formula & space group & case & method & resistivity at 300 K [μΩ cm] & experimental value \\
\hline
hexagonal AlNi$_2$Sc & P6$_3$/mmc & - & r2SCAN meta-GGA & 25 & - \\
orthorhombic dimolybdenum carbide & Pnnm & with the lattice vectors of Nb$_2$C & DFT (PBEsol) & 34 & unstrained Mo2C (hexagonal, P63/mmc): resistivity 97 μΩ cm \\
hexagonal InN$_2$SZr$_4$ & P$\bar{6}$m2 & - & r2SCAN meta-GGA & 33 & - \\
orthorhombic nickel digermanide & Pnnm & with the lattice vectors of PtGe$_2$ & r2SCAN meta-GGA & 32 & - \\